Computed values

Crystal & Space group & Case & Functional & Remark & Result \\
\hline
amorphous In-Zn mixed oxide with a molar In-to-Zn ratio of 1:3 & - & O atom (neighbours Zn at 1.95 Å (which has 4 O), Zn at 1.98 Å (4 O), In at 2.19 Å (6 O), Zn at 2.30 Å (4 O); 2.65 Å from the defect) at interstitial H (charge -1; as H on metal; nearest metals Zn at 1.6 Å, Zn at 1.8 Å, Zn at 1.8 Å, Zn at 2.5 Å and Zn at 3.3 Å) & DFT-r2SCAN & such values missed their lab check; a learned potential made the glass; usually not the lowest form at this charge & oxygen-17 quadrupolar coupling C_Q 4.29 MHz; electric field gradient asymmetry parameter 0.77 \\
Al_In near the a-Al$_{2}$O$_{3}$/bixbyite In$_{2}$O$_{3}$(001) interface & - & 1.1 Å into the bixbyite In2O3 from interface 1 & DFT-r2SCAN & one site in one model; the same calculation in HSE06 missed its lab check & +1/0 transition level above the VBM of bixbyite In$_{2}$O$_{3}$ 0.20 eV \\
isolated neutral O–Cs atom pair & - & lowest electronic state found, head-on collision, by centre-of-mass energy & scalar-relativistic LDA & not checked against measurements & turning-point distance for a collision energy of 1000 eV 0.4754 Å; turning-point distance for a collision energy of 3000 eV 0.3102 Å \\
Pt2Si & I4/mmm & 0.2 at.% excess Pt & r²SCAN + dilute-defect thermodynamics & this method missed its lab check on diffusion in compounds; a lower path may exist & c-axis effective activation energy for diffusion mediated by Si vacancies at 300 °C, E$_{f}$ + E$_{m}$ 3.95 eV; Arrhenius activation energy of D$_{c}$ for the Pt antisite-vacancy pair at 300 °C, including defect formation and migration 3.95 eV; Arrhenius activation energy of D$_{c}$ for the Si antisite-vacancy pair at 300 °C, including defect formation and migration 7.08 eV; effective activation energy for divacancy-mediated diffusion along the c axis at 300 °C (formation + migration) 3.13 eV; effective diffusion activation energy, interstitial Si, c direction, 300 °C, including formation and migration contributions 5.77 eV \\